Calculated properties

According to r2SCAN, Zn at the Σ3 (112)[1-10] symmetric tilt grain boundary in fcc Cu (one solute atom per 0.63 nm²) (remark: not checked against measurements) has an E(solute at its as-cleaved free-surface site) − E(solute on a substitutional site in bulk Cu) of -0.25 eV.